Q: What does ωB97X-D3(BJ) give for the gas-phase reaction Ru(C2H5)Cp(CO) + Si(OH)(OSiH3)3 → RuH(OSi(OSiH3)3)(C2H5)Cp(CO) (second reactant: a molecular model of a lone silanol; surface modeled: silica)?
A: The Ru Hirshfeld charge (first reactant) is 0.29 e, the R_H–O (reacting bond in reactant 2) is 0.96 Å and the Mayer bond order (MBO) of the reactive H–O bond in the second reactant is 0.93.